Calculated properties

r²SCAN+U run on MnCoBi₂O₆ (111) surface (C2/c, #15), top layer O (out of Bi₂O₂), then Bi₂O (out of Bi₂O₂) and O finished: outward relaxation of surface O atoms relative to the slab center = -0.10 Å